We ran r²SCAN+rVV10 on Br₂Cs₂I₄Th in C2/m, monoclinic and found that its average Bader volume of Cs is 40.9 Å3, its average Bader volume of Th is 22.1 Å3, its average Bader volume of I is 52.1 Å3 and its average Bader volume of Br is 41.5 Å3.

We ran r²SCAN on Co₄GaTi₅ in P4/mmm, tetragonal and found that its average Bader volume of Ti is 10.3 Å3, its average Bader volume of Co is 16.8 Å3 and its average Bader volume of Ga is 19.2 Å3.

We ran r²SCAN on AlCaGaIr in C2/m, monoclinic and found that its average Bader volume of Ca is 14.1 Å3, its average Bader volume of Ir is 33.2 Å3, its average Bader volume of Ga is 19.3 Å3 and its average Bader volume of Al is 12.2 Å3.

We ran r²SCAN+rVV10 on C₈H₁₀F₂N₆O₃ in P-1, triclinic and found that its average Bader volume of C is 6.7 Å3, its average Bader volume of H is 2.9 Å3, its average Bader volume of O is 17.1 Å3, its average Bader volume of N is 14.6 Å3 and its average Bader volume of F is 15.3 Å3.

When C₁₁H₇Cl₃N₂O in P-1, triclinic is calculated with r²SCAN+rVV10, the average Bader volume of C is 9.2 Å3, the average Bader volume of H is 5.3 Å3, the average Bader volume of O is 16.5 Å3, the average Bader volume of N is 17.7 Å3 and the average Bader volume of Cl is 29.5 Å3.

We ran r²SCAN+rVV10 on Ca4Sb2N in I4/mmm and found that its average Bader volume of Ca is 14.4 Å3, its average Bader volume of Sb is 52.1 Å3 and its average Bader volume of N is 18.7 Å3.

When CeLaPd₆ in P4/mmm, tetragonal is calculated with r²SCAN, the average Bader volume of La is 18.2 Å3, the average Bader volume of Ce is 17.0 Å3 and the average Bader volume of Pd is 18.3 Å3.

We ran r²SCAN on NbVW6 in P4/mmm and found that its average Bader volume of Nb is 13.2 Å3, its average Bader volume of V is 10.2 Å3 and its average Bader volume of W is 17.1 Å3.

When In4SnSe7 in Pc is calculated with r²SCAN+rVV10, the average Bader volume of In is 20.8 Å3, the average Bader volume of Sn is 33.5 Å3 and the average Bader volume of Se is 35.7 Å3.

When CaCu₉In₂ in R-3m, rhombohedral is calculated with r²SCAN, the average Bader volume of Ca is 12.7 Å3, the average Bader volume of Cu is 13.8 Å3 and the average Bader volume of In is 18.8 Å3.

When Mg2Ni12P7 in P-6 is calculated with r²SCAN, the average Bader volume of Mg is 5.5 Å3, the average Bader volume of Ni is 10.7 Å3 and the average Bader volume of P is 15.3 Å3.

We ran r²SCAN+U on Ba7Ca2Mn5O20 in R-3m and found that its average Bader volume of Ba is 23.3 Å3, its average Bader volume of Ca is 11.1 Å3, its average Bader volume of Mn is 7.0 Å3 and its average Bader volume of O is 14.2 Å3.